DFT (r2SCAN) run on heavily phosphorus-doped Si₃Ge (P-4m2, doping concentration 7.5 × 10²⁰ cm⁻³, 6.25% of the Ge sublattice), ordered alloy, periodic array of neutral dopants, at the undoped r2SCAN lattice, no spin-orbit coupling (remark: not checked against measurements; the sampled k-points may miss some valleys) finished: EF − EC (undoped host with the same number of electrons in jellium) = 0.397 eV
ωB97M-V/SMD//B3LYP-D4 run on Si-Ge bond oxidation by HO₂⁻(aq) (Si(OSiH₃)₃-GeH₃ cluster, model for SiGe under native oxide), 3 further explicit waters, etchant at 1 mol/L, multistep oxidation (remark: this method missed its lab check; ωB97M-V's barriers for Ge and SiGe are far above those from measured etch rates) finished: overall free-energy barrier ΔG‡ (25 °C, largest climb from the reactants or any earlier minimum) = 40.0 kJ/mol, log10 of the pseudo-first-order Eyring rate constant per bond in s⁻¹ at 25 °C and 1 mol/L etchant = 5.8
ωB97M(2)//PBE0-D3(BJ) run on gas-phase reaction Fe(iPr-amd)3 → Fe(iPr-amd)2 + iPr-amd, iPr-amd: N,N'-diisopropylacetamidinato (remark: not checked against measurements; a ground state's spin is unsure) finished: bond strength as the dissociation enthalpy at T = 298 K = 183.6 kJ/mol
DD-PBE0 run on interstitial hydrogen in amorphous indium zinc oxide (In:Zn = 1:2), 156-atom sample no. 6, Fermi level at the conduction band minimum, against ½H2 (remark: a learned potential made the glass; the activation energy is too high, to judge by measurements) finished: sum of the lowest formation energy and the long-range migration barrier, charge +1 = 0.49 eV
RPBE run on aluminum (space group Fm-3m, No. 225), in biaxial tension in (111), equal strains in the plane, free along its normal finished: average in-plane true stress at 0.8% biaxial strain = 0.93 GPa, average in-plane true stress at 2% biaxial strain = 2.12 GPa, average in-plane true stress at 4% biaxial strain = 3.67 GPa, average in-plane true stress at 6% biaxial strain = 4.79 GPa, average in-plane true stress at 8% biaxial strain = 5.46 GPa, average in-plane true stress at 10% biaxial strain = 5.87 GPa
scalar-relativistic r²SCAN run on two-atom system of uncharged H and Re in free space, lowest electronic state found, spin-unrestricted finished: ⟨S²⟩ value at R = 1.3 Å = 6.03, ⟨S²⟩ value at R = 1.4 Å = 6.04
LAK on r²SCAN geometries run on amorphous 4:2:3 indium-gallium-zinc oxide, O atom (bonded to 3 In and 1 Zn at 2.06 to 2.18 Å), defect-free, quenched sample 6 (remark: such values missed their lab check; a learned potential made the glass) finished: ¹⁷O quadrupole coupling C_Q (eQV_zz/h) = -2.83 MHz
transition-state theory on rev-vdW-DF2//r²SCAN+rVV10 run on NH₂/NH-terminated amorphous Si₃N₄ (4.3 NH₂/nm², 4.3 NH/nm²), reaction N-H* + MoO2(acac)2 → N-MoO2(acac)* + Hacac (MoO2(acac)2 = bis(acetylacetonato)dioxomolybdenum) at a full inhibitor layer of acetylacetone (enol) (bound by Hacac + NH2* → C5H7O2* + NH3; 3.4 per nm²), less one molecule per cell,, 1.16 nm² cell, gas at 10 Pa (remark: not checked against measurements; crowded by its periodic images; its edge-sharing tetrahedra may be unusually reactive; one patch of a glass that a learned potential made; the slab has a lower form; with estimated vibrations) finished: Arrhenius activation energy referenced to the adsorbed state at 250 °C = 2.06 eV, lg(k/s⁻¹) for the reaction starting from the adsorbed state, 250 °C = -8.2
DFT (r2SCAN) run on monoclinic HfO2(010) between W(110) electrodes, Hf atom (bonded to 5 O at 2.01 to 2.20 Å; 2.7 Å into the monoclinic HfO2(010) from the electrode's outer plane) in a stack (remark: one small model of the interface) finished: ground-state net Bader charge on the hafnium atom = 2.40 e, increase in electron population on the core-hole atom from states within about 1 eV of the Fermi energy = 0.59
LAK ΔSCF on r²SCAN geometries run on amorphous In-Ga-Zn oxide (In:Ga:Zn = 1:3:6), Zn atom (with a share of the trapped electrons; neighbours O at 1.90, 2.00 and 2.01 Å; nearest metal In at 2.60 Å; 2.64 Å from the defect) at interstitial H (charge -1; as a hydroxyl; nearest metals Zn at 2.4 Å, Ga at 2.4 Å, Zn at 2.6 Å, Ga at 2.9 Å and Zn at 3.2 Å) (remark: not checked against measurements; a learned potential made the glass; it may ionize in a larger cell; metals trap two of the electrons, and in HSE06 such forms are almost never as stable as charge +1; without the cell's charged background, about 0.2 eV higher per unit of positive charge) finished: Zn 2p core-level shift (CLS) from the mean Zn binding energy in the pristine film = -0.39 eV
RPBE//r²SCAN+rVV10 run on NiAl(110) surface carrying 4.3 Cl atoms per nm² on its terrace, etch step *NiCl + *Cl → NiCl2(g) (the Ni is an adatom, and takes Cl from the terrace), 0.92 nm² cell (remark: not checked against measurements; the product is barely a minimum) finished: reverse barrier from the adsorbed products = -0.02 eV
ωB97X-D3(BJ) run on reactant complex of the gas-phase reaction Ru(EtCp)(dmpd) + C6H5OH → Ru(OC6H5)(EtCp) + Hdmpd, singlet; second reactant: a molecular model of a phenolic hydroxyl; surface modeled: an oxidised carbon mask, or a resist; Hdmpd: 2,4-dimethyl-1,3-pentadiene, dmpd: 2,4-dimethylpentadienyl finished: S_rel (298 K, 1 bar, separated reactants as zero) = -180.4 J/(mol K), sum of Hirshfeld atomic charges Σq over the fragment from reactant 1 = 0.07 e
DFT (r2SCAN) run on silicon (space group Fd-3m, No. 227), coherent twin boundary on (111), under 2% compressive biaxial strain in the plane, repeated every 35 Å (remark: not checked against measurements; a shift away from the gap comes only from the repetition) finished: theoretical decrease in band gap = -0.038 eV, ΔEv relative to the perfect crystal = 0.027 eV, conduction band minimum relative to that of the pristine bulk = 0.065 eV
r²SCAN+rVV10 run on AlEt3 adsorbed on Ru(0001), with a quarter layer of O in hcp hollows (2×2), coverage 0.99 per nm², intact finished: adsorption-induced deformation energy of the surface = 0.12 eV, adsorbate contribution to the deformation energy = 0.58 eV, interaction energy between the deformed adsorbate and the deformed surface = -3.27 eV, non-local dispersion part of the adsorption energy = -0.88 eV
optB88-vdW//r²SCAN+rVV10 run on bare TiN(100), reaction Ru(tmm)(CO)3 → Ru(tmm)(CO)2* + CO* (Ru(tmm)(CO)3 = tricarbonyl(trimethylenemethane)ruthenium) at a full inhibitor layer of ethanethiol (bound by EtSH → C2H5S* + ½ H2; 5.0 per nm²), 1.78 nm² cell (remark: not checked against measurements) finished: ΔE_rxn (separated reactants → adsorbed products) = 0.92 eV
r²SCAN+rVV10//rev-vdW-DF2 run on NH₂N adsorbate on Rh(211) (remark: the same calculation in rev-vdW-DF2 missed its lab check; the slab's lower magnetic state isn't used) finished: formation energy ΔEf with respect to gaseous NH₃ and H₂ = 1.00 eV